[unimolecular rate theory on r2SCAN-D4//PBE0-D3(BJ)] gaseous ScBr3, 10 Pa in 100 Pa of N2 (remark: the same calculation in ωB97M-V missed its lab check on main-group rates; the vapour is mostly oligomers, which may decompose faster; faster routes may be missing): decadic logarithm of the maximum total rate of single-step unimolecular decomposition via monomers in s⁻¹ at 100 °C = -52.7, decadic logarithm of the maximum total rate of single-step unimolecular decomposition via monomers in s⁻¹ at 200 °C = -37.4, decadic logarithm of the maximum total rate of single-step unimolecular decomposition via monomers in s⁻¹ at 300 °C = -27.5, decadic logarithm of the maximum total rate of single-step unimolecular decomposition via monomers in s⁻¹ at 400 °C = -20.7
[unimolecular rate theory on CCSD(T)//PBE0-D3(BJ)] gaseous Cu(Me-amd), 10 Pa in 100 Pa of N2, Me-amd: N,N'-dimethylacetamidinate (remark: the same calculation in ωB97M-V missed its lab check on main-group rates; the vapour is mostly oligomers, which may decompose faster; faster routes may be missing): decadic logarithm of the maximum total rate of single-step unimolecular decomposition via monomers in s⁻¹ at 100 °C = -29.4, decadic logarithm of the maximum total rate of single-step unimolecular decomposition via monomers in s⁻¹ at 200 °C = -17.9, decadic logarithm of the maximum total rate of single-step unimolecular decomposition via monomers in s⁻¹ at 300 °C = -10.4, decadic logarithm of the maximum total rate of single-step unimolecular decomposition via monomers in s⁻¹ at 400 °C = -5.4, temperature at which an upper bound on the total one-step unimolecular decomposition rate by way of monomers reaches 0.01 s⁻¹ = 505 °C